DFT results

wurtzite polymorph of ZnO, stress-free, uniform polarization reversal through the layered hexagonal structure | LDA (remark: the same calculation in r2SCAN+rVV10 missed its lab check; real films switch at far lower fields) | intrinsic coercive field from the path's steepest slope (forward) 20.6 MV/cm | intrinsic coercive field from the path's steepest slope (backward) 20.6 MV/cm
ZnS (zinc(II) sulfide) in P63mc, 1/3[-1-123](11-22) slip, d = 1.22 Å between the atomic planes on either side of the cut | r2SCAN (remark: not checked against measurements) | unstable stacking fault energy (also relaxed sideways) 1195 mJ/m² | fraction of the slip at the energy's maximum (also relaxed sideways) 0.71
clean Mo(110) surface, Mo atom (bonded to 5 Cl, and to 2 Mo of the surface) of intact adsorbed MoCl5, surface coverage 0.89 nm⁻² | r²SCAN ΔSCF on r²SCAN+rVV10 geometries (remark: its lab check passed, but had no case like this; may be in another magnetic state; at best metastable, as a reacted form is lower; less sure for a transition metal in a compound) | core-level Mo 3d5/2 binding energy (from the Fermi level, calibrated to one measured line) 227.97 eV | core-level Mo 3d5/2 binding-energy shift (relative to the substrate's own line) 0.07 eV | initial-state part of the Mo 3d5/2 shift (relative to the substrate's own line) 0.33 eV | final-state (screening) part of the Mo 3d5/2 shift (relative to the substrate's own line) -0.26 eV
amorphous Al2O3 slab bearing 7.2 OH per square nanometer of surface, band of the O-H stretch of OH bonded to Al (one mode per cell) at the reacting site before the step O-H* + SiMe3(NMe2) → O-SiMe3* + HNMe2, cell area 1.1 nm² | r²SCAN+rVV10 (remark: not checked against measurements; one small patch, and a learned potential made the glass) | infrared intensity (per cell, field normal to the surface) 6.0 km/mol
initially bare GaAs(110) surface at HF coverage of 6.7 nm⁻², reaction HF(g) → HF(surface, split or whole), 1.35 nm² surface cell | HSE06//r²SCAN+rVV10 (remark: r2SCAN+rVV10 missed its lab check on metals) | mean reaction energy (from zero up to this coverage) -0.70 eV | mean reaction energy (from 4.4 per nm² up to this coverage) -0.38 eV
surface reaction CF3C(O)CC(O)O_ads → CF2C(O)CC(O)O_ads + F_ads on single-crystal Cu(111) | harmonic transition-state theory on optB88-vdW//rev-vdW-DF2 (remark: the same calculation in rev-vdW-DF2 missed its lab check on barriers) | log10 of the forward rate constant in s⁻¹ (200 °C) 4.8 | log10 of the forward rate constant in s⁻¹ (300 °C) 6.3 | log10 of the forward rate constant in s⁻¹ (400 °C) 7.3 | log10 of the backward rate constant in s⁻¹ (300 °C, per site at unit coverages) 11.0
α-cristobalite SiO2(101) with 4.9 Q³ silanols/nm², S atom (in C12H15HfS; bonded to H and Hf; accepting 2 H bonds from O) of the adsorbed product of the step O-Hf(MeCp)2(OMe)* + H2S → O-Hf(MeCp)2(SH)* + MeOH (earlier: Hf(MeCp)2Me(OMe) binds at O-H and loses Me as CH4), surface coverage 0.61 nm⁻² | PBEsol ΔSCF on r²SCAN+rVV10 geometries (remark: not checked against measurements; the product may have lower forms) | core-level S 2p3/2 binding-energy shift (relative to S bonded to 2 H in gaseous H2S) -2.26 eV
amorphous InGaZnO4, O atom (neighbours Ga at 1.83 Å (which has 4 O), Zn at 2.06 Å (5 O), In at 2.12 Å (5 O), Zn at 2.14 Å (5 O)), defect-free, melt-quenched sample 5, broadened by 1 eV, energy scale aligned to the experimental peak of ZnO | r²SCAN with half a core hole (remark: such values missed their lab check; a learned potential made the glass) | onset of the O K-edge absorption (where the cross-section reaches 0.25 Mb) 532.59 eV | centroid of the O K-edge absorption (over 528 to 548 eV) 538.99 eV | peak energy of the O K-edge absorption (1st of 2 peaks) 535.6 eV | peak energy of the O K-edge absorption (2nd of 2 peaks) 540.4 eV
RhF4 adsorbed on Al/Rh-terminated RhAl(110) | r²SCAN+rVV10//rev-vdW-DF2 (remark: the same calculation in rev-vdW-DF2 missed its lab check on binding energies) | harmonic free energy of adsorption at 10 Pa (200 °C) -5.39 eV | harmonic free energy of adsorption at 10 Pa (300 °C) -5.10 eV | harmonic free energy of adsorption at 10 Pa (400 °C) -4.81 eV
gas-phase reaction CH3NC(CH3)NCO → CH3NCCH2 + NHCO | ωB97M(2)//ωB97M-V (remark: the same calculation in ωB97M-V missed its lab check on main-group barriers) | activation enthalpy at 298 K (one step) 177.9 kJ/mol
Cl-terminated Si(100)-(2×1), one Cl per surface dimer atom, reaction B2H6 → B2H5* + H* (opening one of the surface's Si-Si bonds), 1.18 nm² supercell | ωB97M-V//r²SCAN+rVV10 (remark: not checked against measurements) | reaction energy (from the separated reactants to the adsorbed products) 0.76 eV
amorphous gallium zinc oxide with an atomic Ga:Zn ratio of 1:2, Zn atom (bonded to 4 O; 2.78 Å from the defect) at an O vacancy (charge +2; the missing O was bonded to 2 Ga and 2 Zn; nearest metals Ga at 2.1 Å, Zn at 2.4 Å, Zn at 2.8 Å, Ga at 3.0 Å and Zn at 3.4 Å) | HSE06 on r²SCAN geometries (remark: such values missed their lab check; a learned potential made the glass; includes a lasting rearrangement of the glass) | quadrupole coupling C_Q of ⁶⁷Zn 30.4 MHz
zinc-blende BP in F-43m, O on P's site, charge -1, O relaxed off the site, no free-carrier scattering, 1e20 defects/cm³ | PBEsol (partly with r²SCAN force constants) + T-matrix and Boltzmann transport (remark: the same calculation in r2SCAN missed its lab check on dopants that give free carriers; from a small supercell, whose images affect the defect strongly) | reduction of the lattice thermal conductivity at 300 K 70 % | added thermal resistivity at 300 K 4.8 m K/kW
CH3O adlayer on the Si-terminated NbSi2 (10-12) facet, surface cell area 1.53 nm² | RPBE//rev-vdW-DF2 (remark: not checked against measurements; the surface itself rearranges) | mean formation energy per adsorbate (7.8 per nm², against CH4(g), H2O(g) and H2(g)) 0.83 eV | mean formation energy per adsorbate (8.5 per nm², against CH4(g), H2O(g) and H2(g)) 0.92 eV | mean formation energy per adsorbate (9.1 per nm², against CH4(g), H2O(g) and H2(g)) 1.05 eV | mean formation energy per adsorbate (11.7 per nm², against CH4(g), H2O(g) and H2(g)) 1.48 eV
clean InP (110), reaction As2(g) → As2* (adsorption of a growth species), 1.47 nm² surface cell | HSE06-D3(BJ)//r²SCAN+rVV10 (remark: not checked against measurements) | adsorption energy (negative if bound) -1.58 eV
gas-phase reaction CoCl2(tmeda) + SiH4 → CoHCl(tmeda) + SiH3Cl, tmeda: tetramethylethylenediamine | transition-state theory on r²SCAN-D4//PBE0-D3(BJ) (remark: not checked against measurements; oxidative addition wasn't searched) | log10 of the rate per molecule in s⁻¹ under 100 Pa of the co-reactant (200 °C) -8.7 | log10 of the rate per molecule in s⁻¹ under 100 Pa of the co-reactant (300 °C) -6.9 | log10 of the rate per molecule in s⁻¹ under 100 Pa of the co-reactant (400 °C) -5.5
surface reaction C2H5_ads → C2H4_ads + H_ads on single-crystal Ni(111) | RPBE//rev-vdW-DF2 (remark: not checked against measurements) | reaction energy (each species adsorbed separately) -0.17 eV
hydrogen interstitial near the heterointerface of an amorphous HfO2 film on amorphous InGaZnO4, 0.3 Å from interface 1 on the amorphous HfO2 side, bonded to 1 O when charged +1 and to 1 In + 1 Zn when charged -1, EF at the valence-band top of amorphous InGaZnO4, relative to molecular H2 | HISS (remark: one site in one model; its depth differs with its charge; not checked against measurements) | formation energy (charge -1) 4.36 eV
Ta(NH)Br3* dissociation to Ta(NH)Br2* + Br* over ε-TaN(10-11) with N termination | harmonic transition-state theory on r²SCAN+rVV10//rev-vdW-DF2 (remark: the same calculation in rev-vdW-DF2 missed its lab check on barriers) | log10 of the forward rate constant in s⁻¹ (200 °C) 11.7 | log10 of the forward rate constant in s⁻¹ (300 °C) 11.8 | log10 of the forward rate constant in s⁻¹ (400 °C) 11.9 | log10 of the backward rate constant in s⁻¹ (300 °C, per site at unit coverages) 0.8
cubic diamond (carbon), boron at a substitutional site neighboring germanium at a substitutional site (B_{C}–Ge_{C}), charge state +1, C_3v symmetry | r2SCAN | mean distance from B to 3 C neighbours (for the defect's B) 1.524 Å | net spin moment 0 μB
MoP (molybdenum monophosphide) in P-6m2, self-supporting film (orientation (0001), thickness 0.8 nm), thickness 5 atomic layers, two Mo-terminated surfaces, plus an ordered top-side F adlayer, areal density 5.5 at./nm², T = 300 K, I ∥ [1-100] | RPBE on rescaled r²SCAN geometries (remark: not checked against measurements; for the clean film: functionals differ widely on its moments) | ratio to the clean film's ballistic conductance (along the same crystal direction) 0.702
amorphous oxide with a metal composition of In:Ga:Zn = 2:2:1, Ga atom (bonded to 4 O at 1.79 to 1.89 Å), pristine, quenched model 4 | LAK on r²SCAN geometries (remark: such values missed their lab check; a learned potential made the glass) | quadrupole coupling C_Q of ⁷¹Ga -12.7 MHz
initially unpassivated aluminum (111) surface with chlorine adsorbed to an areal density of 4.8 atoms/nm², removal of one surface atom as AlCl3(g), 0.83 nm² surface cell | r²SCAN+rVV10 (remark: not checked against measurements; a rebuilt layer, which a real surface needn't reach; an upper bound) | removal energy (at the easiest site found, with any ligands taken from the surface) 1.23 eV
amorphous indium gallium oxide with an atomic In:Ga ratio of 3:1, O atom (bonded to 4 In; 3.40 Å from the defect) at an O vacancy holding one H (charge -1; as H on metal; the missing O was bonded to 3 In and 1 Ga; nearest metals Ga at 1.6 Å, In at 2.3 Å, In at 2.6 Å, In at 3.0 Å and In at 3.6 Å) | HSE06 on r²SCAN geometries (remark: such values missed their lab check; a learned potential made the glass; it may ionize in a larger cell; metals trap two of the electrons, and in HSE06 such forms are almost never as stable as charge +1) | quadrupole coupling C_Q of ¹⁷O -3.08 MHz
gaseous Mo(O)Et⁻, triplet, anion of: ethyloxomolybdenum | ωB97M-V//ωB97X-D3(BJ) (remark: a ground state's spin is unsure) | electronic energy of the quintet relative to the triplet 0.09 eV
vapor-phase WF5(OH) splitting into neutral WF5 and OH fragments | B2GP-PLYP-D3(BJ)//ωB97X-D3(BJ) (remark: not checked against measurements) | bond dissociation energy at 0 K 4.19 eV
amorphous Si40O70 (SiOₓ, x = 1.75), reaction Si-Si + HF → Si-F + H-Si of one molecule with one Si-Si bond, at one 2.29 Å bond picked for a low transition state, with the attacked Si bonded to 3 O and 1 Si, and the leaving Si to 3 O and 1 Si at angles of 100°, 109° and 120° to the bond, before the molecule comes | r²SCAN+rVV10 (remark: the glass is a bond-switching model) | Bader charge of the attacked Si 2.51 e | Bader charge of the leaving Si 2.43 e
slab model of the orthorhombic Pca21 Hf0.5Zr0.5O2 (111) surface (free-standing, 2 cation layers), [001] polar axis, Hf and Zr on alternating atomic planes, adsorption of 4 H2O per face plus transfer of 1 H⁺ from the positive to the negative face in each 45 Å² cell | r²SCAN+rVV10 (remark: not checked against measurements) | change from the bulk in the spacing between cation layers 1 and 2 (counted from the polarization's positive face) -0.2 %
wurtzite gallium mononitride, silicon replacing nitrogen (Si_{N}), total spin moment of 1 μB in the 0 charge state and 0 μB in the -1 charge state | HISS (remark: such values missed their lab check) | emission width at 0 K (electron capture at charge 0) 0.44 eV | emission width at 0 K (hole capture at charge -1) 0.41 eV
threefold-coordinated N with a dangling bond (bonded to three Ga) near Si3N4/GaN interfaces on polar GaN faces, 0.9 Å into the GaN from interface 2, the N face, (000-1), of GaN against Si3N4, total charge 0, reaction: N• + H2 → N-H + H | HISS (remark: one path at one site in one model; the released atom ends up bonded, not free; an end point may not be fully relaxed; more than one step, with one saddle converged; not checked against measurements) | forward barrier 0.36 eV
gaseous AlCl2(OSiH3)⁻, doublet, anion of: dichloro(siloxo)aluminium | ωB97X-D3(BJ) | zero-point energy 0.882 eV | lowest harmonic wavenumber 26 cm-1 | highest harmonic wavenumber 2204 cm-1
amorphous In-Zn oxide (In:Zn = 5:1), O atom (bonded to 2 In and 1 Zn; 2.61 Å from the defect) at interstitial H (charge -1; as H on metal; nearest metals In at 1.9 Å, In at 1.9 Å, Zn at 2.8 Å, Zn at 2.9 Å and In at 3.1 Å) | r2SCAN (remark: such values missed their lab check; a learned potential made the glass; usually not the lowest form at this charge; includes a lasting rearrangement of the glass) | quadrupole coupling C_Q of ¹⁷O 5.38 MHz | field-gradient asymmetry η 0.40